## tantalum dihydride in Fm-3m
r2SCAN results
density ρ: 13.25 g/cc
formation energy with respect to competing phases: 46 meV atom⁻¹
crystal binding energy relative to isolated atoms: 4.30 eV/atom
D(EF): 0.34 per eV per atom

## Ag2GeTeS2 in Imm2
r2SCAN+rVV10 results
elongation of the equilibrium crystal shape: 1.06
equilibrium crystal shape (ECS) flatness: 1.068
surface area fraction of the dominant form on the equilibrium crystal shape: 30 %
weighted surface energy of the Wulff shape: 0.42 J/m2

## Sb(BF4)F4 in Cmcm
HSE06 results
calculated Eg (direct): 7.03 eV

## La2PdCu5 (001) surface in P21/m
r2SCAN results
surface energy per unit area: 1.0 J/m2

## Ge2BP in I-42d
HSE06 results
calculated VBM–CBM gap: 1.0 eV

## calcium indium oxide (331) surface in Fd-3m
r2SCAN results
remark: may be polar
surface energy per unit area: 1.4 J/m2

## PbMg8Cd7O16 in P-1
r2SCANh results
calculated VBM–CBM gap: 2.3 eV

## DyCr6Ge6 in Amm2
r2SCAN results
bulk modulus: 84 GPa